Calculated properties

Calculations on Rb3BO3 (R-3c) (start: r²SCAN, carriers: both) with G0W0 from r²SCAN yield a G0W0 hole effective mass along the lightest direction of 4.35 m_e, a hole mass m<sub>h</sub> at the G_0W_0 level (max. over directions) of 24.98 m_e, a hole DOS effective mass (G0W0) of 7.92 m_e, an assured valence-band density of states effective mass in the G0W0 approximation of 7.92 m_e, a hole Fermi-surface complexity factor from one-shot GW of 1.5 and an assured hole complexity factor (G0W0) of 1.5.